Simulation summary

Compound & Symmetry & System & Method & Remark & Result \\
\hline
monoclinic CaZn$_{2}$S$_{3}$ & C2/m, No. 12 & - & HSE & - & lowest optical-branch frequency at the BZ center (negative for an imaginary mode) -71.58 cm^-1 \\
VNi3Se4 & P-42m & +1% biaxial strain in the (001) plane & PBEsol+DMFT & - & max. long-lived d moment (PM state) 0.280 Bohr magnetons; largest instantaneous d-shell magnetic moment 1.889 Bohr magnetons; quasiparticle mass renormalisation 1.609 \\
tetragonal TiNi$_{4}$S$_{4}$ & I-42m, No. 121 & - & SevenNet-l3i5 (machine-learned potential) & without LO-TO splitting & highest phonon wavenumber at q = 0 (without LO–TO splitting) 337 cm^-1 \\
TiSiGe & P2/c & -1.5% biaxial strain in the (010) plane & r²SCAN & - & DOS within ~0.4 eV of E$_{F}$ 0.349 states/eV per atom; E(ε) − E(0) 6.627 meV per atom; average in-plane stress (tensile positive) -4.769 GPa \\